Computed values

4H-SiC (space group P63mc), Be on Si's site next to P on Si's site, 4H polytype, charge -1, Cs symmetry, atom: the defect's P, with 4 C as neighbours by HSE06 at r2SCAN's lattice → ω_E (stiffest axis, all other atoms clamped) 550 cm⁻¹